crystal, symmetry, case, theory, remark, Voronoi spin population of the atom [electrons]
monoclinic HfO2, P21/c, "Sc on Hf's site next to interstitial H, charge -1, spin 1/2, about C1 symmetry, nucleus: Sc with 7 O at 2.10 to 2.23 Å and 1 H at 2.38 Å, part of the defect, 4.14 Å from the atom with the most spin", DD-PBE0 on HSE06 geometries, this charge is never the stable one, 0.011
4H-SiC, P63mc, "Sc on Si's site next to a vacancy of C, 4H polytype, charge -2, spin 1/2, on the hexagonal site of C and the quasi-cubic site of Si, about Cs symmetry, nucleus: Si with 3 C at 1.90 to 1.95 Å, 2.73 Å from the atom with the most spin, mean of 2 alike", PBEsol on HSE06 geometries, -, 0.189